Simulation summary

HSE06+D3(BJ) predicts that ScOCl (space group Pmmn) has a calculated E_g of 6.00 eV.

LAK gives hexagonal In1 Ni2 Sn1 (space group No. 194) a calculated E_g of 0.00 eV.

B1WC gives MgCd3As8 (space group C222) a calculated E_g of 1.31 eV.

HISS+SOC gives BaAl2Sn3 (space group P6/mmm) (on the lattice of BaGa2Sn3) a calculated E_g of 0.00 eV.